Computed values

formula & system & method & remark & a$_{iso}$ (51V, atom with the most spin, q = -2) [MHz] \\
\hline
V on Si's site near the interface of SiO2 on the polar faces of 4H-SiC & 1.3 Å into the 4H-SiC from interface 2, the C face, (000-1), of 4H-SiC against SiO2, at a site bonded to 4 C & HSE06 hybrid DFT & one site in one model; this method missed its lab check & -189.0 \\